DFT results

## Rh-Cu compound RhCu (P-6m2, #187), (11-20) facet, 4.0 Å thick film
PBE results
mean distance to the closest neighbouring atom: 2.485 Å
vertical distance between the film's topmost and bottommost nuclei: 2.470 Å
shortest interatomic distance: 2.432 Å

## HfSn2SSe5 (Cm), sheet, 1 layer
PBE+D3(BJ) results
mean distance to the closest neighbouring atom: 2.663 Å
z_max − z_min of the atomic positions: 3.239 Å
unit-cell parameter a: 3.765 Å
unit cell dimension b: 19.67 Å

## NbFeSb (niobium iron antimonide) (F-43m, #216), (110) facet, 8.4 Å thick film
r2SCAN results
remark: doubtful
mean distance to the closest neighbouring atom: 2.431 Å
vertical distance between the film's topmost and bottommost nuclei: 6.677 Å
shortest interatomic distance: 2.326 Å

## gallium aluminum antimonide Ga2AlSb3 (Imm2, #44), (100) facet, 8.7 Å thick film
r2SCAN results
mean distance to the closest neighbouring atom: 2.649 Å
vertical distance between the film's topmost and bottommost nuclei: 7.144 Å
shortest interatomic distance: 2.631 Å

## BiS2 (bismuth disulfide) (C2/m, #12), (001) facet, 4.4 Å thick film
r2SCAN results
mean distance to the closest neighbouring atom: 2.383 Å
vertical distance between the film's topmost and bottommost nuclei: 3.056 Å
shortest interatomic distance: 2.087 Å

## Al3 As3 Ga1 P1 (11-20) (R3m, #160), 8.0 Å thick film
PBE results
mean distance to the closest neighbouring atom: 2.420 Å
vertical distance between the film's topmost and bottommost nuclei: 6.638 Å
shortest interatomic distance: 2.334 Å

## Be-Ni compound BeNi (Pm-3m, #221), (110) facet, 9.1 Å thick film
r2SCAN results
mean distance to the closest neighbouring atom: 2.219 Å
vertical distance between the film's topmost and bottommost nuclei: 7.426 Å
shortest interatomic distance: 2.183 Å

## Pt2NiCd (C2/m), (010) surface, 8.3 Å film
LDA results
mean distance to the closest neighbouring atom: 2.562 Å
vertical distance between the film's topmost and bottommost nuclei: 7.337 Å
shortest interatomic distance: 2.442 Å

## monoclinic ZrO2 (P21/c), (100) surface, 15.2 Å film
PBEsol results
mean distance to the closest neighbouring atom: 2.054 Å
vertical distance between the film's topmost and bottommost nuclei: 14.35 Å
shortest interatomic distance: 1.952 Å

## aluminum vanadium carbide AlVC2 (P63mc, #186), (10-10) facet, 11.4 Å thick film
PBEsol results
mean distance to the closest neighbouring atom: 1.921 Å
vertical distance between the film's topmost and bottommost nuclei: 10.08 Å
shortest interatomic distance: 1.838 Å

## platinum palladium silicide PtPdSi2 (Pmn21, #31), (100) facet, 7.1 Å thick film
PBEsol results
mean distance to the closest neighbouring atom: 2.381 Å
vertical distance between the film's topmost and bottommost nuclei: 5.247 Å
shortest interatomic distance: 2.347 Å

## Nb-Ru-Al compound NbRu2Al (P4/mmm, #123), (110) facet, 6.6 Å thick film
PBE results
mean distance to the closest neighbouring atom: 2.611 Å
vertical distance between the film's topmost and bottommost nuclei: 4.583 Å
shortest interatomic distance: 2.531 Å

## cadmium mercury sulfide CdHgS2 (Pmn21, #31), (100) facet, 6.2 Å thick film
PBEsol results
mean distance to the closest neighbouring atom: 2.467 Å
vertical distance between the film's topmost and bottommost nuclei: 4.441 Å
shortest interatomic distance: 2.434 Å

## Ni (nickel), film, in (111) orientation,, approximately 10 Å thick, with Au on the outermost Ni sites
PBEsol results
mean distance to the closest neighbouring atom: 2.440 Å
z_max − z_min of the atomic positions: 8.885 Å

## gallium aluminum antimonide GaAl2Sb3 (Cm, #8), (010) facet, 6.5 Å thick film
PBEsol results
mean distance to the closest neighbouring atom: 2.656 Å
vertical distance between the film's topmost and bottommost nuclei: 4.878 Å
shortest interatomic distance: 2.639 Å

## CoPdGe (P4/nmm), (100) surface, 7.1 Å film
PBEsol results
mean distance to the closest neighbouring atom: 2.400 Å
vertical distance between the film's topmost and bottommost nuclei: 5.611 Å
shortest interatomic distance: 2.348 Å

## Mg3P2 (magnesium phosphide) (P-3m1, #164), (11-20) facet, 10.3 Å thick film
PBEsol results
mean distance to the closest neighbouring atom: 2.553 Å
vertical distance between the film's topmost and bottommost nuclei: 8.475 Å
shortest interatomic distance: 2.499 Å

## Al3 B1 P4 (010) (Cm, #8), 7.4 Å thick film
PBE results
mean distance to the closest neighbouring atom: 2.156 Å
vertical distance between the film's topmost and bottommost nuclei: 6.640 Å
shortest interatomic distance: 1.922 Å

## Ga2Cu (Fm-3m), (110) surface, 6.1 Å film
PBEsol results
mean distance to the closest neighbouring atom: 2.504 Å
vertical distance between the film's topmost and bottommost nuclei: 4.153 Å
shortest interatomic distance: 2.499 Å

## IrTe2 (C2/m), (010) surface, 6.0 Å film
PBEsol results
mean distance to the closest neighbouring atom: 2.564 Å
vertical distance between the film's topmost and bottommost nuclei: 4.212 Å
shortest interatomic distance: 2.503 Å

## GaAlAsSb (P3m1), (11-20) surface, 8.5 Å film
PBE results
mean distance to the closest neighbouring atom: 2.518 Å
vertical distance between the film's topmost and bottommost nuclei: 7.261 Å
shortest interatomic distance: 2.439 Å

## indium gallium aluminum phosphide InGaAl2P4 (Cm, #8), (010) facet, 4.0 Å thick film
PBE results
mean distance to the closest neighbouring atom: 2.334 Å
vertical distance between the film's topmost and bottommost nuclei: 2.539 Å
shortest interatomic distance: 2.302 Å

## Ga-Al compound GaAl2 (C2/m, #12), (100) facet, 14.1 Å thick film
PBEsol results
mean distance to the closest neighbouring atom: 2.830 Å
vertical distance between the film's topmost and bottommost nuclei: 11.87 Å
shortest interatomic distance: 2.827 Å

## Ge1 Sc2 Se2 Te2 (100) (Imm2, #44), 8.4 Å thick film
PBEsol results
mean distance to the closest neighbouring atom: 2.656 Å
vertical distance between the film's topmost and bottommost nuclei: 6.791 Å
shortest interatomic distance: 2.525 Å